DFT results

According to HSE06's gap, shifted by Allen-Heine-Cardona theory (r²SCAN) and a learned potential's expansion (of a structure that only it relaxed), zincite (zinc oxide) has a band gap at 300 K using r2SCAN phonons of 2.24 eV.
At the HSE06's gap, shifted by Allen-Heine-Cardona theory (r²SCAN) and a learned potential's expansion (of a structure that only it relaxed) level, tetragonal LiCuCdGeS4 (I-4) shows a band gap at 300 K using r2SCAN phonons of 2.22 eV.